First-principles data

We ran r2SCAN on rhombohedral dibismuth triselenide and found that its atomization energy per atom is 2.86 eV per atom. In the lab, Bi2Se3 (R-3m) shows a cohesive energy of 2.62 eV per atom (heats of formation).